According to DFT (r2SCAN), the (111) facet of L12 MnPt3 has a work function φ of 5.1 eV.

At the DFT (r2SCAN) level, the (10-14) facet of lanthanum nitride La2N (space group R-3m) shows a work function φ of 2.7 eV.

At the DFT (r2SCAN) level, the (520) surface of SrIrP (space group P213) shows a work function φ of 3.2 eV.

At the DFT (r2SCAN) level, the (30-31) surface of GdAl3 (space group P63/mmc) shows a work function φ of 3.8 eV.

At the DFT (r2SCAN) level, the (100) facet of Pr5Eu intermetallic (space group Cmmm) shows a work function φ of 2.7 eV.

According to DFT (r2SCAN), the (101) surface of IrGe (space group Pnma) has a work function φ of 5.0 eV.

According to DFT (r2SCAN), the (11-2) facet of niobium nickel arsenide Nb2NiAs (space group P2_1/m) (spin polarization neglected) has a work function φ of 4.3 eV.

According to DFT (r2SCAN), the (010) surface of Gd2Te5 (space group Cmcm) has a work function φ of 5.0 eV.

According to DFT (r2SCAN), the (110) facet of TiPd2Cu intermetallic (space group I4/mmm) has a work function φ of 4.0 eV.

At the r2SCAN+rVV10 level, the (112) facet of CaAgBi2 intermetallic (space group P4/nmm) shows a work function φ of 4.0 eV.

According to DFT (r2SCAN), the (310) facet of β-Mn-type Mo3Re2C has a work function φ of 4.7 eV.

According to DFT (r2SCAN), the (10-13) surface of GdZnGa (space group P63/mmc) has a work function φ of 3.4 eV.